DFT results

At the PBE level, a (110) film of TiO2 (about 8 Å thick, with Se for the outermost O) (remark: doubtful) shows a work function of 4.39 eV.

According to PBE+D3(BJ), a two-dimensional structure of SiSSe (P3m1) (4L) (remark: doubtful) has a work function of 4.91 eV.

At the PBEsol+D3(BJ) level, a (10-10) film of CaGa2 (about 8 Å thick, with Al for the outermost Ga) shows a work function of 4.46 eV.

At the r2SCAN level, Cu2SrSb2 (100) (P4/nmm) (6.9 Å thin film) shows a work function of 4.20 eV.

At the PW91 level, AlCrMo (110) (I4mm) (8.8 Å thin film) (remark: doubtful) shows a work function of 4.63 eV.

At the PBE level, a (110) film of W (about 11 Å thick, with Ta for the outermost W) shows a work function of 4.85 eV.

At the PBEsol level, CuCa2O3 (010) (Immm) (5.7 Å thin film) shows a work function of 3.77 eV.

At the PBEsol level, CuCo (11-20) (P-6m2) (6.1 Å thin film) shows a work function of 4.57 eV.